Computed values

Calculations on largely disordered HfLa deposited on ZrO2, interfacial oxygen 7 nm⁻² with r2SCAN (remark: a learned potential made the glass; this method failed its lab check) yield an effective work function of 3.385 eV.